vdW-DF-C09 predicts that CaAg (100) (Cmcm, no. 63) (6.1 Å thin film) has a surface energy γ of 1.1 J/m². GGA-PBE predicts that the (11-20) surface of WCo (P-6m2) (4.0 Å film) has a surface energy γ of 2.7 J/m². LDA predicts that the (100) surface of LaCu2Sn2 (P4/nmm) (9.0 Å film) (remark: doubtful: it includes the strain energy of another functional's geometry) has a surface energy γ of 1.2 J/m². GGA-PBEsol predicts that the (0001) surface of Fe2O3 (R-3c) (6.6 Å film) has a surface energy γ of 1.4 J/m². In the lab, Fe2O3 (R-3c) shows a mean surface energy of 1.35 J/m² (300 K). GGA-PBE predicts that RbLaO2 (11-20) (R-3m, no. 166) (3.8 Å thin film) has a surface energy γ of 0.5 J/m². PET-OMat-S (machine-learned potential) gives In2Ga3As4Sb (010) (Cm, no. 8) (4.2 Å thin film) a surface energy γ of 0.4 J/m². GGA-PBE gives the (010) surface of β-ZrSi (Cmcm) (19.9 Å film) a surface energy γ of 2.0 J/m². r²SCAN gives the (11-20) surface of AlB2-type MgB2 (P6/mmm) (6.2 Å film) (remark: doubtful: it includes the strain energy of another functional's geometry) a surface energy γ of 2.5 J/m². RPBE predicts that TaP (11-20) (P-6m2, no. 187) (6.6 Å thin film) (remark: doubtful: it includes the strain energy of another functional's geometry) has a surface energy γ of 2.4 J/m². LDA gives rock-salt AgBr (001) (5.8 Å thin film) (remark: doubtful: it includes the strain energy of another functional's geometry) a surface energy γ of 0.3 J/m². GGA-PBEsol predicts that HfZrTiN3 (010) (Imm2, no. 44) (9.0 Å thin film) (remark: doubtful: it includes the strain energy of another functional's geometry) has a surface energy γ of 1.6 J/m². PET-OMAD-S (machine-learned potential) gives HfNbAlC (10-10) (P-3m1, no. 164) (13.9 Å thin film) a surface energy γ of 2.6 J/m². GGA-PBEsol gives B11 TiAg (110) (P4/nmm, no. 129) (8.1 Å thin film) a surface energy γ of 1.8 J/m². LDA gives ScInN2 (110) (P4/mmm, no. 123) (6.8 Å thin film) a surface energy γ of 1.2 J/m². GGA-PBE predicts that HfTa2C3 (001) (Immm, no. 71) (19.2 Å thin film) has a surface energy γ of 3.6 J/m². MACE-MPA-0 (machine-learned potential) predicts that TaVH (010) (Cm, no. 8) (6.4 Å thin film) has a surface energy γ of 2.5 J/m². PET-OMat-S (machine-learned potential) gives the (010) surface of Ga2AlP2As (Imm2) (7.8 Å film) a surface energy γ of 0.7 J/m². WC predicts that SrPd2Ge2 (100) (I4/mmm, no. 139) (6.5 Å thin film) (remark: doubtful: it includes the strain energy of another functional's geometry) has a surface energy γ of 1.1 J/m². GGA-PBE predicts that rock-salt CaSe (001) (Fm-3m, no. 225) (17.9 Å thin film) has a surface energy γ of 0.4 J/m². GGA-PBEsol gives Al5PAs4 (100) (Imm2, no. 44) (8.0 Å thin film) a surface energy γ of 0.8 J/m². PET-MAD-S 1.6 (machine-learned potential) gives PdAg2 (001) (Immm, no. 71) (13.0 Å thin film) a surface energy γ of 1.2 J/m². GGA-PBEsol predicts that MnCoSi (001) (Pnma, no. 62) (6.8 Å thin film) has a surface energy γ of 2.7 J/m². SevenNet-0 (machine-learned potential) predicts that TaWO4 (110) (I41md, no. 109) (7.4 Å thin film) has a surface energy γ of 1.0 J/m². GGA-PBE gives Ag2GeS3 (010) (Cmc21, no. 36) (3.5 Å thin film) a surface energy γ of 0.2 J/m². GGA-PBE gives L12 ScPd3 (111) (Pm-3m, no. 221) (9.1 Å thin film) (remark: doubtful: it includes the strain energy of another functional's geometry) a surface energy γ of 1.5 J/m². GGA-PBE predicts that Co4HfZrSi4 (010) (C2/m, no. 12) (3.7 Å thin film) has a surface energy γ of 2.3 J/m². GGA-PBEsol predicts that GeSiC (010) (Imm2, no. 44) (5.1 Å thin film) has a surface energy γ of 1.7 J/m². LDA predicts that Al2PAs (11-20) (R3m, no. 160) (9.9 Å thin film) has a surface energy γ of 1.0 J/m². r²SCAN gives the (11-20) surface of alpha-GeTe (R3m) (8.5 Å film) (remark: doubtful: it includes the strain energy of another functional's geometry) a surface energy γ of 0.3 J/m². PET-OMAD-S (machine-learned potential) predicts that alpha-LiBi (110) (7.1 Å thin film) has a surface energy γ of 0.5 J/m². r²SCAN predicts that Hf2TiN3 (100) (C2/m, no. 12) (6.6 Å thin film) (remark: doubtful: it includes the strain energy of another functional's geometry) has a surface energy γ of 1.8 J/m². GGA-PBE predicts that InAl2NP2 (11-20) (P3m1, no. 156) (5.6 Å thin film) has a surface energy γ of 0.5 J/m².